Simulation summary

When 6H-zinc sulphide [P6_3mc, No. 186] (ε_[0001] = -4.5%, uniaxial) is calculated with r2SCAN+D3(BJ)-ATM, the orientationally averaged electronic relative permittivity εr,∞ is 5.446. Measurements on unstrained ZnS (phase not stated) find an electronic permittivity of 5.13 (square of refractive index).

When barium manganite [P6_3mc, No. 186] (+1.5% biaxial (0001) strain at constant perpendicular cell length) is calculated with WC, the max. atomic spin moment ms is 2.704 μB. Measurements on unstrained BaMnO3 (hexagonal, P63/mmc) find an ordered moment of 3 μB (for Mn, 1.8 K).

When ordered Sb2S1.5Te1.5 [C2/m, No. 12] (external pressure of 1 GPa) is calculated with PBE+D3(BJ), the V/N is 27.5 A^3/atom.

We ran PBE on Hf3Zr3CN5 [Cm, No. 8] and found that its a is 12.27 angstrom, its b lattice parameter is 3.189 angstrom, its unit-cell edge length c is 7.793 angstrom, its mass density is 10.22 g cm⁻³, its mean nearest-neighbour (NN) spacing is 2.276 angstrom and its lattice parameter β (conventional cell) is 108.1 degrees.

When indium phosphide [I4/mcm, No. 140] is calculated with PBEsol, the frequency of the lowest Γ-point optical mode (negative values denote imaginary frequencies) is -144.1 cm^-1.

We ran LDA on Sr2BiTaO6 [I4/m, No. 87] and found that its mass density is 7.735 g cm⁻³, its mean nearest-neighbour (NN) spacing is 2.119 angstrom, its a is 5.784 angstrom, its unit-cell edge length c is 8.487 angstrom and its Sr-site bond length averaged over the 4 nearest neighbours is 2.555 angstrom.

We ran PET-MAD-S 1.6 (machine-learned potential) on Hf2VTaSi4 [Pmmm, No. 47] and found that its V/N is 15.9 A^3/atom.

We ran PET-MAD-S 1.6 (machine-learned potential) on Nb7Co6 [R-3m] (+2% biaxial strain in the (0001) plane, other dimensions held) and found that its strain-induced change in total energy is 15.15 meV per atom and its mean biaxial stress (tension positive) is 8.330 GPa.